DFT results

trigonal NbMo3Cu2Al6 (P3m1) by optB88-vdW (remark: doubtful: it includes the strain energy of another functional's geometry) -> energy of mixing from Nb2CuAl3 and Mo2CuAl3 in the P63/mmc structure -7.597 meV/atom
NbMoCuAl3 (P63mc) by DFT-LDA (remark: doubtful: it includes the strain energy of another functional's geometry) -> energy of mixing from Nb2CuAl3 and Mo2CuAl3 in the P63/mmc structure -17.32 meV/atom